We ran r2SCAN+rVV10 on a free-standing (101) film of 8 cation layers cut from polar orthorhombic (Pca21) Hf0.5Zr0.5O2 (polar axis c, Hf and Zr in alternate planes, at -1.5% biaxial strain, bare, faces named by its polarization as cut) (remark: not checked against measurements; the film left that phase as it relaxed, and what it became depends on the search) and found that its effective coordination number in cation layer 7, counted from the positively polarized surface is 6.0 and its effective coordination number in cation layer 8, counted from the positively polarized surface is 5.2.